Simulation summary

At the r²SCAN level, the Fe-Pt-Ga compound FePt₂Ga [I4/mmm, tetragonal] (uniaxial [001] strain of +1%) shows a net magnetic moment μ of 0.87 μB/atom.
At the PBEsol level, the Mn-Au-Cd compound MnAu₃Cd [P2₁/m, monoclinic] shows a net magnetic moment μ of 0.82 μB/atom.